formula  space group  theory  width of hyperbolic range [eV]  mean interband ε2 from 800 to 2500 nm
Sn4Sb3  R-3m, no. 166  r2SCAN+rVV10  0.00  92